Calculated properties

Within r²SCAN, the (21-34) surface of In3GaO6 [R-3] is found to have an E_surf of 1.3 J/m^2. Within r²SCAN, the (310) surface of Au4HgSb12 [Im-3] is found to have an E_surf of 0.4 J/m^2. The (201) surface of MgSb2O6 [P42/mnm] was studied in r²SCAN, where its E_surf equals 1.6 J/m^2. Within r²SCAN, the ordered Mg₈.₅Zn₂.₅GaSe₁₂(010) surface [Pm, No. 6] (remark: perhaps lowered by a distortion) is found to have an E_surf of 0.5 J/m^2. Within r2SCAN+rVV10, the (001) surface of Sr3Al2N4 [Pnna] is found to have an E_surf of 1.1 J/m^2. Within r²SCAN, the (21-30) face of ScZr₇Al₆ intermetallic [P-6m2, No. 187] is found to have an E_surf of 1.9 J/m^2. The (331) face of rhodium indium gallium telluride (Rh₃In₅GaTe) [Fmm2, No. 42] was studied in r²SCAN, where its E_surf equals 1.0 J/m^2. Within r²SCAN, the (10-10) surface of LaNiZn [P-62m] (no spin) is found to have an E_surf of 1.1 J/m^2. Within r²SCAN, the MoSn₁₅Ge₁₆Si₃₁Br(001) surface [P1, No. 1] is found to have an E_surf of 0.9 J/m^2. Within r²SCAN, the (01-12) face of K₃Pd₈Hg intermetallic [R3m, No. 160] is found to have an E_surf of 0.9 J/m^2. Within r²SCAN, the (061) face of titanium silicide (TiSi₂) [Cmmm, No. 65] is found to have an E_surf of 1.4 J/m^2. Within r²SCAN, the (310) face of lanthanum thorium germanide (La₂Th₂Ge₃) [I2₁3, No. 199] is found to have an E_surf of 1.1 J/m^2. Within r²SCAN, the (20-1) surface of LiSr7Ir16O48 [Cm] is found to have an E_surf of 0.8 J/m^2. Within r²SCAN, the (101) face of thorium tantalum nitride (ThTaN₃) [Pnma, No. 62] is found to have an E_surf of 1.7 J/m^2. Within r²SCAN, the (01-1) surface of AuCd16Ge8Si8P31 [P1] (remark: may be polar) is found to have an E_surf of 0.8 J/m^2. The (0001) face of barium palladium oxide (Ba₉Pd₆O₂) [R3, No. 146] was studied in r²SCAN, where its E_surf equals 0.5 J/m^2.